Computed values

HfNb₂N(100) slab (space group P4/nmm, no. 129), 9.7 Å slab / LDA / work function 3.84 eV
ordered Hg₀.₈Zn₀.₂Se₀.₈Te₀.₂(010) slab (space group Imm2, no. 44), 8.7 Å slab / PBEsol+D3(BJ) / electron affinity 4.46 eV
Zn₂GaPN₄ (space group Pmn2₁, no. 31) / HSE06 / calculated band gap 3.64 eV
Pt₂AgCu₄(112̄0) slab (space group R3m, no. 160), 4.0 Å slab / PBEsol / density of states within about 0.2 eV of the Fermi level 0.736 states/eV per atom
BaLaTe2 (space group R-3m) / MGGAC / density of states within about 0.2 eV of the Fermi level 0.504 states/eV per atom / mean Fermi velocity 5.052 10⁵ m/s
Nb₂Mn₃Ge (space group P6₃/mmc, no. 194) / SOGGA / density of states within about 0.4 eV of the Fermi level 1.073 states/eV per atom / spin polarisation near the Fermi level 45.52 % / largest spin moment on one atom 1.220 μB
Zr₈Ga₄CN₃ (space group P3̄m1, no. 164), neutral Ga vacancy (site 2 of 2), supercell size: 48 atoms, reference: pure elements / PET-OMat-S (machine-learned potential) / formation energy 2.22 eV
Cd3ZnSe2Te2 (space group Pmm2), neutral Te interstitial, 32-atom cell, from the pure elements / MACE-MPA-0 (machine-learned potential) / formation energy 1.52 eV